Q: What does HSE06+D3 give for YFI2 [P63/mmc]?
A: The lattice constant a is 4.074 Å, the c-axis lattice parameter is 15.95 Å, the mass density is 5.239 g/cm^3, the mean NN distance is 2.769 Å, the shortest bond length from F to its first coordination sphere is 2.352 Å and the longest F bond length in the first coordination shell is 2.352 Å.

Task: estimate the HSE result for alpha-cristobalite SiO2 [P41212].
Answer: lattice constant a 5.066 Å, c-axis lattice parameter 7.083 Å, mass density 2.195 g/cm^3, mean NN distance 1.609 Å, shortest bond length from O to its first coordination sphere 1.609 Å and longest O bond length in the first coordination shell 1.609 Å
As measured, SiO2 (P41212) has a = 4.973, c = 6.926 Å (α-cristobalite) and a density of 2.26 g/cm³ (cristobalite, X-ray density, phase in fly ash sintered at 1200 C, X-ray diffraction).

Q: What does r²SCAN give for 6H-zinc(II) sulfide [P63mc]?
A: The lattice constant a is 3.809 Å, the c-axis lattice parameter is 18.69 Å, the mass density is 4.134 g/cm^3 and the mean NN distance is 2.333 Å.
Experiment gives it a = 3.82, c = 18.72 Å (6H) and a density of 4.099 g/cm³ (6H).

Q: What does HSE give for Li2PbGeSe4 [I-42m]?
A: The lattice constant a is 6.853 Å, the c-axis lattice parameter is 8.137 Å, the mass density is 5.298 g/cm^3, the mean NN distance is 2.515 Å and the average distance between Se and its 3 nearest neighbours is 2.496 Å.

Task: estimate the r²SCAN result for Mg3BN3 [P63/m] (at 6 GPa).
Answer: lattice constant a 5.965 Å, c-axis lattice parameter 4.389 Å, mass density 3.088 g/cm^3, mean NN distance 1.725 Å, shortest bond length from N to its first coordination sphere 1.493 Å and longest N bond length in the first coordination shell 1.493 Å
As measured, Mg3BN3 (hexagonal, Mg3BN3(I), low-pressure phase, P63/mmc) has a density of 2.39 g/cm³.

Q: What does r²SCAN give for Ti2IrAl2 [P-1]?
A: The lattice constant a is 2.983 Å, the b lattice parameter is 4.976 Å, the c-axis lattice parameter is 5.615 Å, the mass density is 7.434 g/cm^3, the mean NN distance is 2.631 Å and the average distance between Ir and its 8 nearest neighbours is 2.655 Å.

Q: What does GGA-PBEsol give for LiSbS [C2/m] (at 3 GPa)?
A: The lattice constant a is 6.938 Å, the b lattice parameter is 4.216 Å, the c-axis lattice parameter is 8.308 Å, the mass density is 4.395 g/cm^3, the mean NN distance is 2.425 Å and the ⟨d_NN⟩ (Li site, 7-fold coordination) is 2.641 Å.

Task: estimate the r²SCAN result for NbWSi2C4 [P3m1].
Answer: lattice constant a 3.146 Å, c-axis lattice parameter 11.06 Å, mass density 6.673 g/cm^3 and mean NN distance 1.938 Å